Computed values

Within r2SCAN, RaPb (Cmcm) is found to have an incompressibility of 25 GPa.
CrTaO4 (P2/m) (temperature: 300) was studied in Boltzmann equation in PET-OMat, on a structure that the potential relaxed and DFT didn't (remark: without scattering by spins), where its directionally averaged lattice contribution to the thermal conductivity at 300 K (MLFF + BTE) equals 16.37 W/(m·K), its largest eigenvalue of the κl tensor at 300 K (MLIP + BTE) equals 33.01 W/(m·K), its lattice thermal conductivity along the least conductive direction at 300 K (BTE, machine-learned potential) equals 7.05 W/(m·K), its max/min LTC anisotropy at 300 K (MLIP-BTE) equals 4.68, its MLIP-BTE average κ_lat at 300 K with no isotope scattering equals 16.43 W/(m·K) and its a-axis lattice thermal conductivity at 300 K (BTE, machine-learned potential) equals 7.35 W/(m·K).
The (11-20) facet of Tc6VGe (P-6m2, no. 187) was studied in r2SCAN, where its work function equals 4.22 eV.
Zr3Sm2O9 (C2, no. 5) was studied in r2SCAN, where its clamped-ion dielectric permittivity ε(∞) equals 4.55, its frequency of the lowest-lying optic mode at the zone centre equals 68 cm^-1, its wavenumber of the highest vibrational mode at the Brillouin zone center with TO–LO splitting equals 711 cm^-1 and its mean polar phonon frequency equals 132 cm^-1.
SnBi (R3m) was studied in HSE06, where its magnetization M equals 0.00 μ_B/atom.
In2SeS2 (I41md, no. 109) was studied in r2SCAN+rVV10, where its shear elastic modulus equals 12 GPa and its elastic modulus (E) equals 31 GPa.
The (10-17) facet of Rh3AlCo2S8 (R-3m, no. 166) was studied in r2SCAN+rVV10, where its γ_surf equals 1.40 J/m2.
Zn3MnO4 (P-43m) was studied in r2SCAN+U, where its magnetization M equals 0.00 μ_B/atom.
The (10-13) facet of ZnSi2 (P63/mmc, no. 194) was studied in r2SCAN+D4, where its work function equals 4.33 eV.
TaKSeS (P63mc, no. 186) was studied in r2SCAN+rVV10, where its density equals 6.57 g/cm3, its formation energy ΔEcp relative to the most competing phases equals 66 meV/atom and its cohesive energy of the solid equals 4.98 eV/atom.
Within r2SCAN, Ta2GeSi3 (P4mm) is found to have a magnetization M of 0.00 μ_B/atom.
Within r2SCAN+rVV10, AlCoSe3 (R3m, no. 160) is found to have a magnetization M of 0.00 μ_B/atom.
Within derived from HSE06 and from r2SCAN's bands fitted to HSE06's (with spin-orbit coupling), α-Al2O3 (R-3c, no. 167) (temperature: 300, bands: hse06, carriers: electrons, doping: 19) is found to have a calculated band gap with SOC of 8.10 eV. As measured, it has a band gap of 8.7 eV (hR10, ceramic, >99% purity).
Within r2SCAN, Ca5Fe2N4 (P4/ncc) is found to have a formation enthalpy of -0.81 eV/atom.
Within r2SCAN, the (100) facet of Sn5TeS4 (Pnma, no. 62) is found to have an IP of 4.75 eV.
The (100) surface of Sr4Sb2Se (I-42d) (another cut) was studied in r2SCAN+rVV10, where its γ_surf equals 0.67 J/m2.
Ca3MgC4O12 (P21, no. 4) was studied in r2SCAN, where its formation enthalpy equals -2.35 eV/atom.
TiTa2S6 (P-31m) (start: r²SCAN) was studied in G0W0@r2SCAN, where its hot-electron lifetime at 2 eV (G0W0) equals 2.1 fs, its G0W0 electron inelastic mean free path at 2 eV equals 0.4 nm, its G0W0 hole lifetime at 2 eV equals 8.2 fs, its inelastic mean free path (IMFP) of 2 eV holes from G₀W₀ equals 3.9 nm and its G0W0 electron inelastic mean free path at 5 eV equals 0.7 nm.
Within r2SCAN, Cu2Mn3S4 (Cc) is found to have a largest local moment of 4.13 μ_B, a saturation magnetization of 0.00 T and an energetic preference for ferromagnetism over the lowest-lying alternative ordering of -169 meV per magnetic atom.
Within HSE06 with spin-orbit coupling where it matters, averaged at 300 K, over all directions, AlSi3C3N (R3m, no. 160) is found to have a ⟨mh*⟩ (HSE06) of 1.20 m0.
Within r2SCAN+rVV10, NbAgCs2Te4 (Fddd, no. 70) (temperature: 300) is found to have a κph ∥ c (300 K, BTE, r2SCAN) of 0.26 W/(m·K).
Within r2SCAN, Gd2Ba6Te3O18 (R-3m, no. 166) is found to have a formation enthalpy of -2.60 eV/atom.
cubic RhLiO2 was studied in r2SCAN, where its mean atomic volume equals 9.5 A^3/atom.
AlSc4O3 (P63/mmc, no. 194) was studied in r2SCAN, where its mean atomic volume equals 13.3 A^3/atom.
AlBe2CuTe4 (I-42m, no. 121) (temperature: 300) was studied in Boltzmann equation in r2SCAN+rVV10, where its direction-averaged lattice thermal conductivity κL at 300 K from dispersion-corrected r2SCAN equals 18.8 W/(m·K), its worst-direction phonon thermal conductivity kph at 300 K (Boltzmann transport, r2SCAN) equals 17.80 W/(m·K), its κL anisotropy (max/min) at 300 K from the r²SCAN phonon BTE equals 1.09, its mean phonon Γ/ω at 300 K (r2SCAN BTE) equals 0.70 % and its coherence fraction κC/(κP + κC) at 300 K from r2SCAN BTE calculations equals 0.35 %.
Within Boltzmann transport at a constant relaxation time (r2SCAN's bands fitted to HSE06's, with spin-orbit coupling), PbSrBa2Te4 (Pmma, no. 51) (temperature: 600, bands: hse06, doping: 21) is found to have an n-type Seebeck coefficient S (CRTA, n = 10²¹ cm⁻³, T = 600 K) of -33 μV/K, a conductivity mass for n-type doping of 10²¹ cm⁻³ at 600 K of 0.37 m0, a Fermi surface complexity factor at an electron concentration of 10²¹ cm⁻³ and 600 K of 1.8, a power factor S²σ at optimal electron doping at 600 K for a relaxation time of 10 fs of 49.5 μW/(cm K²), a best-axis power factor S²σ at optimal electron doping at 600 K for a relaxation time of 10 fs of 143.8 μW/(cm K²) and an n-type PF_best/PF_worst at 600 K and the optimal doping for the best axis of 90.9.
Be3SiO5 (P-1) was studied in r2SCAN, where its magnetization M equals 0.00 μ_B/atom.
Within r2SCAN, Cs7Pb7O12B (R3, no. 146) is found to have an incompressibility of 18 GPa.
Within r2SCAN+rVV10, SnIn8Tl4Si2Te19 (C2, no. 5) is found to have a formation enthalpy of -0.34 eV/atom.
chalcopyrite AlGaAs2 was studied in r2SCAN+rVV10, where its mean atomic volume equals 22.6 A^3/atom.
Within r2SCAN+U, beta-FeB4O7 is found to have a formation enthalpy of -2.46 eV/atom.
VGe (Pnma) was studied in r2SCAN, where its formation enthalpy equals -0.13 eV/atom.